Simulation summary

CaLuGaO4 in Pnma by r2SCAN => E_hull 0.0 meV atom⁻¹, cohesive energy Ec 6.03 eV atom⁻¹, ρ_calc 6.08 g/cm³
Th4PdPt3 in Pmm2, orthorhombic by r2SCAN => Th 6d PDOS at EF (states/eV/Th atom) 0.65, Th 5f PDOS at EF (states/eV/Th atom) 0.20, Pd 4d PDOS at EF (states/eV/Pd atom) 0.099, Pt 5d PDOS at EF (states/eV/Pt atom) 0.10